SnGe2Te3(010) (Cm), t_film = 8.6 Å by DFT (r2SCAN) → conduction band minimum below the vacuum level 4.08 eV